Simulation summary

Calculations on La₈CoRh₂Pd in P2/m, no. 10 with DFT (r2SCAN) yield an EFG Vzz (Co) of -8.75 ×10²¹ V/m², an electric field gradient asymmetry η at the cobalt nucleus of 0.32, an absolute value of eQV_zz/h at the cobalt nucleus of 88.8 MHz, a highest Co NQR frequency of 18.8 MHz, an EFG Vzz (Rh) of -10.5 ×10²¹ V/m² and an electric field gradient asymmetry η at the rhodium nucleus of 0.96.